DFT results

monoclinic Cl8 Na2 Sr3 (C2/m) by r2SCAN+rVV10 → calculated lowest direct bandgap 5.78 eV
CdAlAsSe (R3m) by r2SCAN+rVV10 → centre of gravity of the occupied As 4p states with respect to the top of the valence band -2.12 eV, number of electrons in occupied 4p states per Se atom 5.0, centre of gravity of the occupied Se 4p states with respect to the top of the valence band -2.49 eV